Cu6TaVS8 (P-4m2); r²SCAN; mean atomic volume: 20.1 Å³ per atom
Cs2LiFeF6 (P-3m1); r²SCAN+U; mean atomic volume: 17.2 Å³ per atom
CeMn3Ru4O12 (Im-3); r²SCAN+U; E_f: -1.81 eV per atom
B-type Y2O3; Slack's formula on r²SCAN's elastic constants; lattice thermal conductivity estimated with the Slack equation at 300 K: 6.7 W/m-K; vs measured: Y2O3 (cubic, Ia-3): thermal conductivity = 13.5 W/(m K) (single crystal, 300 K)